Calculated properties

We ran DFT-r2SCAN on Cu(i) diffusion in InP (path: the lowest for long-range travel, charge +1) (remark: it may have changed its form; this method missed its lab check) and found that its migration barrier at -2% biaxial strain in the (001) plane in the most favourable orientation is 0.712 eV. When vacancy-mediated B diffusion on the Si sublattice in Si (path: the lowest for long-range travel, charge 0) is calculated with DFT-r2SCAN (remark: a rival form or path lies close; it may have changed its form; this method missed its lab check), the migration barrier at -2% biaxial strain in the (001) plane in the most favourable orientation is 2.489 eV.